Simulation summary

K$_2$NaGaO$_3$ (space group #67) was studied in DFT (r2SCAN), where its rigidity modulus equals 33.6 GPa, its Young modulus equals 85.6 GPa, its transverse contraction ratio equals 0.27, its calculated density equals 3.26 g/cc, its incompressibility K equals 62.1 GPa and its A^U equals 0.30.